Simulation summary

Q: What does r2SCAN+rVV10 give for triclinic C₂₀H₁₆Br₂ (space group P1̄, #2) ((001)-plane biaxial strain: +0.8%)?
A: The theoretical direct gap E_g,dir is 3.383 eV.

Task: estimate the BLYP result for orthorhombic scandium yttrium aluminum nitride Sc₂YAlN₄ (space group Cmm2, #35) (remark: doubtful: it includes the strain energy of another functional's geometry).
Answer: ΔE relative to the P4mm configuration -32.45 meV atom⁻¹